ordered In0.4Ga0.2Al0.4Sb (space group I-4m2)
functional: HSE06
calculated band gap: 0.97 eV